First-principles data

## monoclinic GaAl7N8 in Cm, monoclinic, K_Ga, ordered phase of the alloy
DD-RSH-CAM results
nearest-neighbour K–N distance, charge state -1: 2.27 Å
magnitude of the K displacement from its lattice site for defect charge -1: 0.18 Å
nearest-neighbour K–N distance, charge state -2: 2.35 Å
magnitude of the K displacement from its lattice site for defect charge -2: 0.12 Å